[MACE-MPA-0 (machine-learned potential)] Rb2NiCl5 in I4mm, no. 107 (remark: without LO-TO splitting): highest phonon wavenumber at q = 0 (without LO–TO splitting) = 322 cm⁻¹
[PBEsol+DMFT] MnScSb2 in P-3m1: largest long-lived d-shell local moment in the paramagnetic state = 3.614 Bohr magnetons, maximum equal-time d-shell moment = 3.756 Bohr magnetons
[HSE06] Ca5MgIr2O12 in P1, no. 1: calculated bandgap = 1.84 eV
[LDA] IrAl2BiO8 in Cmmm, no. 65 (remark: doubtful: it includes the strain energy of another functional's geometry): heat of formation = -2.04 eV atom⁻¹